Al2 Cu4 Ni1(010) (Cm), film thickness 5.4 Å by HSEsol (remark: doubtful: it includes the strain energy of another functional's geometry) -> surface energy 1.77 J/m²
gadolinium vanadate(001) (I4<sub>1</sub>/a), film thickness 11.3 Å by BEEF-vdW -> electron affinity 4.70 eV
Pb3 Se1 Sn1 Te3 (Pmm2), Te<sub>i</sub><sup>0</sup>, 32-site supercell, all Δμ = 0 relative to the elemental phases by MACE-MPA-0 (machine-learned potential) -> defect formation energy 1.04 eV
Zn2SeMoO7 (P21), P substituting for O (site 6 of 7), 1 in 28 by r2SCAN meta-GGA -> net spin moment of the cell 1 μB, largest spin moment on one atom 0.428 μB